Calculated properties

We ran DEVSIM, from AMSET on HSE06's bands on O6 Pb1 Sn2 [P4₂/mnm, no. 136] (carriers: electrons, level: amset-hse06, length: 40, thickness: 5, oxide: 1.5, gates: 1, supply: 1, off: -10) and found that its on-current of the n-type transistor is 969 μA/μm.

We ran DEVSIM, from AMSET on HSE06's bands on wurtzite GaAs (carriers: electrons, level: amset-hse06, length: 16, thickness: 5, oxide: 1, gates: 2, supply: 0.7, off: -8) and found that its on-current of the n-type transistor is 1506 μA/μm.